Ru(0001)-(2×2) with 0.25 ML of O in hcp sites, surface Ru atom (bonded to 9 Ru, and to N of the adsorbate; 1.1 Å below the adsorbate-free surface's top heavy atom) beside intact adsorbed HNEt2, coverage = 0.99/nm2 by PBEsol ΔSCF on r2SCAN+rVV10 geometries (remark: its lab check passed, but had no case like this) -> Ru 3d5/2 binding energy (referenced to the Fermi level, calibrated to one measured line) 279.71 eV, Ru 3d5/2 binding energy shift relative to the substrate peak -0.28 eV